Calculated properties

Q: What does HSE06 hybrid DFT give for ScRbI$_3$ [P6$_3$/mmc]?
A: The computed energy gap is 0.00 eV.